Within r²SCAN, Ca₂CuSi₃Zn₄ (No. 115) is found to have a plasma frequency of 4.54 eV, a rms Fermi velocity of 7.39 ×10⁵ m/s, a resistivity times mean free path of 18.8 ×10⁻¹⁶ Ω m², a lowest plasma frequency of 2.67 eV, a highest plasma frequency of 5.23 eV and a resistivity times mean free path along best axis of 14.4 ×10⁻¹⁶ Ω m².
La₄PdRh₃ (No. 25) was studied in r²SCAN, where its plasma frequency equals 3.72 eV, its rms Fermi velocity equals 5.73 ×10⁵ m/s, its resistivity times mean free path equals 20.9 ×10⁻¹⁶ Ω m², its lowest plasma frequency equals 3.58 eV, its highest plasma frequency equals 3.93 eV and its resistivity times mean free path along best axis equals 18.9 ×10⁻¹⁶ Ω m².
Within r²SCAN, HfNiSi₂Ta (No. 12) is found to have a plasma frequency of 2.75 eV, a rms Fermi velocity of 3.06 ×10⁵ m/s, a resistivity times mean free path of 22.0 ×10⁻¹⁶ Ω m², a lowest plasma frequency of 2.27 eV, a highest plasma frequency of 3.26 eV and a resistivity times mean free path along best axis of 15.6 ×10⁻¹⁶ Ω m².
Within r²SCAN, ScHfIrPd (F-43m) is found to have a plasma frequency of 4.95 eV, a rms Fermi velocity of 5.36 ×10⁵ m/s and a resistivity times mean free path of 11.6 ×10⁻¹⁶ Ω m².